Simulation summary

Formula & Space group & Case & Method & Remark & Result \\
\hline
Ga3AlP4 & P-43m, no. 215 & copper atom occupying a gallium lattice site, an ordered alloy & r²SCAN & - & shortest Cu–P bond length, q = -1 2.30 Å; Cu off-site displacement, q = -1 0.00 Å; shortest Cu–P bond length, q = -2 2.28 Å; Cu off-site displacement, q = -2 0.01 Å \\
silicon & - & substitutional selenium dopant adjacent to a substitutional gold dopant, charge 0, spin 1/2, about Cs symmetry, nucleus: Se with 3 Si at 2.42 Å and 1 Au at 2.76 Å, part of the defect, 2.76 Å from the atom with the most spin & r2SCAN on HSE06 geometries & sensitive to the k-mesh & Voronoi atomic spin population ρ 0.009 electrons \\
Al_Se in free-standing monolayer 1T-PtSe2 & - & - & HSE06 & such sites, shapes and spins missed their lab check & net spin magnetic moment (q = -1) 0.0 Bohr magnetons; nearest-neighbor Al–Pt distance in charge state -1 2.34 Å; Bader charge of the Al atom in charge state -1 2.04 e \\
tungsten carbide & P-6m2, no. 187 & suspended (0001)-oriented film, 0.71 nm in thickness,, 5 atomic layers, both faces W-terminated, with 6.8 Cl atoms/nm² adsorbed in an ordered layer on the top face, 300 K, current along [1-100] & PBEsol on rescaled r2SCAN geometries & not checked against measurements; the adsorbed atoms are so close that they probably repel and overlap & width-normalized ballistic conductance at ΔE_F = -0.2 eV 4.58 G₀/nm; width-normalized ballistic conductance at ΔE_F = -0.1 eV 5.07 G₀/nm; width-normalized ballistic conductance at ΔE_F = +0.1 eV 5.43 G₀/nm; width-normalized ballistic conductance at ΔE_F = +0.2 eV 5.45 G₀/nm \\
one F atom on free-standing monolayer 1H-WSe2 with one Se vacancy in the upper face & - & where it lands from above & RPBE-D3(0) on r2SCAN+rVV10 geometries & - & total magnetic moment μ_tot (spin contribution) 1 Bohr magnetons \\
amorphous In-Ga-Zn-O (In:Ga:Zn = 4:2:3) & - & Ga atom (bonded to 4 O; 3.21 Å from the defect) at an O vacancy holding one H (charge -1; as H on metal; the missing O was bonded to 1 In, 1 Ga and 2 Zn; nearest metals Ga at 1.7 Å, Zn at 1.9 Å, Zn at 1.9 Å, In at 2.6 Å and Ga at 3.2 Å) & LAK on r2SCAN geometries & such values missed their lab check; a learned potential made the glass; metals trap two of the electrons, and in HSE06 such forms are almost never as stable as charge +1; the sign means little, as η is near 1 & gallium-71 quadrupolar coupling C_Q 17.2 MHz \\
Pca2₁ HfO2 with Sc on 12.5% and Mo on 6.25% of the cation sites & - & stress-free, one quasi-random Hf26Sc4Mo2O64 cell, uniform polarization reversal through the tetragonal structure & HSE06 on r2SCAN+rVV10 geometries & not checked against measurements; the tetragonal structure is distorted & switching barrier E_b 39.5 meV per formula unit \\
V_Si + 2 H near the Si4O5N2/Si(001) interface & - & 3.4 Å into the Si from interface 1 & HSE06 & one site in one model & M_tot (spin) for charge state -1 1 Bohr magnetons; largest atomic Hirshfeld spin population, on Si, charge state -1 0.29 Bohr magnetons \\
O interstitial near the amorphous HfO2/amorphous InGaZnO4 interface & - & 6.1 Å into the amorphous InGaZnO4 from interface 1, bonded to 1 In + 1 O + 1 Zn at charge 0, bonded to 3 Ga + 1 In at charge -2 & HSE06 & one site in one model; this method missed its lab check & A_iso(17O) of the atom with the highest spin population, q = -1 -30.3 MHz \\
boron nitride(10-10) surface & P63mc, no. 186 & wurtzite structure, 19.8 Å slab, relaxed in the 1×1 cell, cut between atomic planes 1.47 Å apart, with B and N outermost on both sides, for the outermost N atom & r²SCAN & - & vertical shift from the bulk lattice site (positive towards the vacuum) -0.05 Å; in-plane displacement from the bulk position 0.08 Å; net Bader charge -2.22 e; minimum N-B distance 1.387 Å \\
unsupported (011) nanosheet comprising 8 cationic layers of orthorhombic Pca21-Hf0.5Zr0.5O2 & - & polar axis c, Hf and Zr in alternate planes, with 1 × (O added as a peroxide) on each face per 37 Å² cell, faces named by its polarization as cut & r2SCAN+rVV10 & not checked against measurements; the film left that phase as it relaxed, and what it became depends on the search & average bond length of 3-fold coordinated O at the negative polar surface 2.11 Å; average net Bader charge of O with 3 cation neighbors at the P− surface -1.30 e; mean bond length of peroxide O bound to 2 cations (at the polarization's negative face) 2.21 Å; mean Bader charge of peroxide O bound to 2 cations (at the polarization's negative face) -0.69 e \\
Ge & Fd-3m & ordered alloy with Si on 1 of 2 Ge sites, neutral GeSi cell of symmetry F-43m & r²SCAN & good to about 1 Å³ & (V_alloy − V_host) per Si atom -3.2 Å³ \\
bare InP(110) & - & band of the symmetric C-H stretch of CH3 bonded to Si (3 modes per cell) at the reacting site after the step SiMe3(NMe2) → SiMe3* + NMe2*, 1.5 nm² cell & rev-vdW-DF2 & not checked against measurements; the product may have lower forms & infrared intensity per cell for polarization perpendicular to the surface 3.2 km/mol \\
SiH3CH3* → SiH2CH3* + H* over Si-terminated Mo3Si(110) in the presence of 7.4 CH3 per nm² & - & 1.35 nm² cell & RPBE//rev-vdW-DF2 & the layer has a lower arrangement that the search missed; the layer rearranges into a higher form than its reference, and a lower one may exist; any barrier to entering the layer is left out & transition-state energy referenced to the vapor-phase reactant 1.32 eV \\
the gas-phase ion-pair formation e⁻ + CrO2(OH)(OiPr) → CrO2(OiPr)⁺ (rearranged) + OH⁻ + e⁻ & - & - & B2GP-PLYP-D3(BJ)//ωB97X-D3(BJ) & not checked against measurements & thermochemical threshold at 0 K 10.03 eV \\
hydroxylated α-Al2O3(0001) surface with 15.3 bridging OH groups per nm² & - & adsorbed product of the step O-H* + [Cu(iPr-amd)]2 → O-Cu2(iPr-amd)* + HiPr-amd (iPr-amd = N,N'-diisopropylacetamidinato), coverage 0.73 per nm² & r2SCAN on r2SCAN+rVV10 geometries & the product may have lower forms & E_vac(with adsorbate) − E_vac(without adsorbate) -0.17 eV \\
vacant O site in amorphous In–Ga–Zn oxide (In:Ga:Zn = 3:1:2) & - & mean over sites & DD-PBE0 & a learned potential made the glass; not checked against measurements; leaves out sites that trap nothing, so probably too deep for the whole film; some of its traps are shallow in r2SCAN, and may ionise in a larger cell & E_CBM − ε(+2/0), with any energy-lowering hop made in each charge state -0.17 eV \\
Si–Si bond cleavage by water in the Si cluster model Si(OH)3-SiH(SiH3)2 in the aqueous phase & - & 3 further explicit waters, in pure water, associative path & PBE0-D3(BJ)/SMD//B3LYP-D4 & this method missed its lab check; the change with temperature is unreliable & per-bond log10 TST rate (rate in s⁻¹) in water alone at T = 80 °C -0.5; per-bond log10 TST rate (rate in s⁻¹) in water alone at T = 160 °C 0.2 \\
α-cristobalite SiO2(101) with a single-silanol surface concentration of 4.9 × 10¹⁴ cm⁻² & - & reaction O-H* + SiCl4 + NH3 → O-SiCl3* + NH3·HCl (first ligand exchange), 1.63 nm² cell & r2SCAN+rVV10 & not checked against measurements & E_co-ads (both molecules, before reaction), negative if bound -1.22 eV; net energy change for adsorption plus surface reaction, starting from separated reactants and excluding product desorption -2.20 eV \\
bare Ru(0001) & - & one impact of a neutral 15 eV Ar atom, incident along the normal, on a line that passes 0.77 Å from Ru at the top and 1.30 Å from Ru 2.0 Å below the top, slab at 0 K, depths below the host's highest atom, negative above it & r2SCAN molecular dynamics & one trajectory, not a mean & substrate kinetic energy E_k at 1.3 fs 0.00 eV; substrate kinetic energy E_k at 8.9 fs 0.00 eV; substrate kinetic energy E_k at 16.6 fs 0.00 eV; substrate kinetic energy E_k at 24.3 fs 0.01 eV; substrate kinetic energy E_k at 35.2 fs 1.50 eV; substrate kinetic energy E_k at 52.2 fs 4.70 eV \\
outward diffusion of B at the Rh(110) surface & - & 1.6 B atoms/nm², from its most stable site up to 2.15 Å deep to that on the surface & r2SCAN+rVV10 on rescaled rev-vdW-DF2 geometries & not checked against measurements; a host atom moved far off its site & energy barrier for the entire pathway, neglecting zero-point vibrational energy 0.16 eV \\
amorphous In-Ga-Zn-O (In:Ga:Zn = 1:2:1) & - & defect-free, quenched sample 5 & r2SCAN ΔSCF & such values missed their lab check; a learned potential made the glass & Δ(ΔBE) vs. crystalline In2O3 (mean O 1s BE minus mean In 3d BE) 0.31 eV; Δ(ΔBE) vs. crystalline β-Ga2O3 (mean O 1s BE minus mean Ga 2p BE) -0.19 eV; Δ(ΔBE) vs. crystalline ZnO (mean O 1s BE minus mean Zn 2p BE) -0.27 eV \\
sinoite (disilicon dinitride oxide) & - & manganese atom occupying a silicon lattice site, charge 0, spin 3/2, about C1 symmetry, nucleus: N with 2 Si at 1.73 Å and 1 Mn at 1.81 Å, 1.81 Å from the atom with the most spin & DD-PBE0 on HSE06 geometries & - & isotropic hyperfine parameter A_iso of ¹⁴N -5.61 MHz; nitrogen-14 anisotropic hyperfine parameter (A∥ − a)/2 -1.96 MHz; C_Q(¹⁴N) -2.08 MHz; Voronoi atomic spin population ρ -0.059 electrons \\
iridium & Fm-3m, no. 225 & Mn impurity on the (111) surface, unreconstructed, with the B step (close-packed, with a triangular microfacet), on the vicinal (332) surface with terraces 12.5 Å wide, one Mn per 8.1 Å of step, with Mn as an adatom on the terrace, in an hcp hollow & PBEsol & converged only to about 0.04 eV & change in work function (Φ − Φ_clean) -0.69 eV \\